DFT results

| Formula | Space group | Theory | Remark | Result |
|---|---|---|---|---|
| Ti7CrGa4 | P63/mmc | r2SCAN | - | max. atomic moment 3.12 μB; saturation magnetization 0.09 T; abs(P(E_F)) 24 %; energy of the lowest non-ferromagnetic order relative to the ferromagnetic state -93 meV per magnetic atom |
| Ni3SnO5 | P21/c | r2SCAN+U+rVV10 | - | max. atomic moment 1.66 μB; saturation magnetization 0.00 T; energy of the lowest non-ferromagnetic order relative to the ferromagnetic state -94 meV per magnetic atom |
| FeSbO4 | Pnc2 | r2SCAN+U | - | max. atomic moment 3.98 μB; saturation magnetization 0.00 T; energy of the lowest non-ferromagnetic order relative to the ferromagnetic state -82 meV per magnetic atom |
| orthorhombic titanium(II) telluride | Pnma | r2SCAN+rVV10 | - | max. atomic moment 0.97 μB; saturation magnetization 0.00 T; abs(P(E_F)) 0.00 %; energy of the lowest non-ferromagnetic order relative to the ferromagnetic state -19 meV per magnetic atom |
| tetragonal LaNiMn2N3 | I4/mmm | r2SCAN | - | max. atomic moment 3.19 μB; saturation magnetization 0.01 T; abs(P(E_F)) 27 %; energy of the lowest non-ferromagnetic order relative to the ferromagnetic state -68 meV per magnetic atom |
| rhombohedral CaNdCo2 | R3m | r2SCAN | 4f moments left out | max. atomic moment 1.58 μB; saturation magnetization 0.00 T; abs(P(E_F)) 0.00 %; energy of the lowest non-ferromagnetic order relative to the ferromagnetic state -37.3 meV per magnetic atom |
| cubic vanadium(IV) oxide | Fd-3m | HSE06 | - | max. atomic moment 0.76 μB; saturation magnetization 0.17 T; energy of the lowest non-ferromagnetic order relative to the ferromagnetic state 12 meV per magnetic atom |
| orthorhombic Fe3CuAl2 | Amm2 | PBEsol | - | max. atomic moment 1.98 μB; saturation magnetization 0.90 T; abs(P(E_F)) 1 %; energy of the lowest non-ferromagnetic order relative to the ferromagnetic state 22 meV per magnetic atom |
| rhombohedral Ti4Mo2Mn7 | R-3m | r2SCAN | - | max. atomic moment 2.66 μB; saturation magnetization 0.00 T; abs(P(E_F)) 0.00 % |
| monoclinic NbFe6Al5 | P2/m | r2SCAN | - | max. atomic moment 2.24 μB; saturation magnetization 0.00 T; abs(P(E_F)) 0.00 %; energy of the lowest non-ferromagnetic order relative to the ferromagnetic state -22 meV per magnetic atom |
| Ni2WO5 | P-1 | r2SCAN+rVV10 | - | max. atomic moment 1.62 μB; saturation magnetization 0.00 T; energy of the lowest non-ferromagnetic order relative to the ferromagnetic state -25 meV per magnetic atom |
| orthorhombic TiTaCr | Cmmm | r2SCAN | - | max. atomic moment 2.71 μB; saturation magnetization 0.18 T; abs(P(E_F)) 10 % |